Computed values

Compound	Space group	System	Theory	Remark	Result	experimental value
Al1 C1 O1 Y1	P6_3mc, hexagonal	silicon dopant on a carbon site, 1 in 8	HSE06	-	computed largest energy gap near the Fermi level 1.370 eV; computed highest occupied to lowest unoccupied eigenvalue gap 1.370 eV	-
MoO3-II	P21/m	Sn substituting for Mo, 1 in 8	rVV10	doubtful	computed largest energy gap near the Fermi level 0.944 eV	undoped MoO3 (orthorhombic layer structure, Pbnm, Pnma): band gap = 3.05 eV (298 K)
In2AlAs3	P63mc	neutral As-on-In antisite (site 2 of 2), 36-atom cell	TASK	-	computed largest energy gap near the Fermi level 0.893 eV; computed highest occupied to lowest unoccupied eigenvalue gap 0.893 eV	-
Ga2 S1 Se1 Te1	Cm, monoclinic	oxygen dopant on a selenium site, 1 in 6	mBEEF	-	computed largest energy gap near the Fermi level 1.234 eV; computed highest occupied to lowest unoccupied eigenvalue gap 1.234 eV	-
Cs1 O8 P2 Ta1	C2/m, monoclinic	chlorine dopant on an oxygen site (site 2 of 3), 1 in 24	LDA	doubtful: the moment doesn't fit the electron count, so bands are partly filled on this k-mesh	computed largest energy gap near the Fermi level 3.515 eV; computed highest occupied to lowest unoccupied eigenvalue gap 0.000 eV	-
BaBAsO5	P3121	neutral B interstitial, 24-atom cell	WC	-	computed largest energy gap near the Fermi level 2.446 eV; computed highest occupied to lowest unoccupied eigenvalue gap 0.577 eV	-
Cu1 Se3 Sr1 Y1	Cmcm, orthorhombic	zinc dopant on a copper site, 1 in 6	HSE06	-	computed largest energy gap near the Fermi level 1.871 eV; computed highest occupied to lowest unoccupied eigenvalue gap 0.000 eV	-
NKN	Pm, monoclinic	chlorine dopant on an oxygen site (site 1 of 6), 1 in 24	r²SCAN	-	computed largest energy gap near the Fermi level 2.122 eV; computed highest occupied to lowest unoccupied eigenvalue gap 0.000 eV	-
lithium hexafluorotitanate	P4_2/mnm, tetragonal	-	r²SCAN	-	computed largest energy gap near the Fermi level 5.051 eV; computed highest occupied to lowest unoccupied eigenvalue gap 5.051 eV	-
Ca1 F4 Mg1	C2/c, monoclinic	-	HSE12s	-	computed largest energy gap near the Fermi level 9.887 eV; computed highest occupied to lowest unoccupied eigenvalue gap 9.887 eV	-
chalcopyrite ZnGeAs2	I-42d	Ta substituting for Ge, 25% Ta	HSE06	-	computed largest energy gap near the Fermi level 0.677 eV; computed highest occupied to lowest unoccupied eigenvalue gap 0.000 eV	undoped ZnGeAs2 (chalcopyrite, I-42d): band gap = 1.15 eV (at Γ)
indium titanate	Cmcm, orthorhombic	-	TM	-	computed largest energy gap near the Fermi level 2.683 eV; computed highest occupied to lowest unoccupied eigenvalue gap 2.683 eV	-